Computed values

When W in bcc Mo at the Σ = 3 symmetric tilt boundary, GB plane (112), rotation axis [1-10] (most stable site, one solute atom per 0.73 nm²) is calculated with DFT-r2SCAN, the nearest Mo neighbor distance of the W solute is 2.73 Å, the net Bader charge of the W solute is -0.17 e and the atomic volume of the W solute (Voronoi) is 16.2 Å^3.
We ran DFT-r2SCAN on W at the coincidence interface of Mo(110) with Si-terminated 3C-SiC(111) (most stable site, one solute atom per 0.84 nm², matched at 6:5 surface cells, rotated by 19.5°, SiC strained by 2.3% and 0.2%) (remark: an idealized interface, with no sites tried inside the SiC) and found that its nearest Mo neighbor distance of the W solute is 2.61 Å, its net Bader charge of the W solute is -0.15 e, its magnetic moment of the W solute (Hirshfeld) is 0.00 μB and its atomic volume of the W solute (Voronoi) is 16.0 Å^3.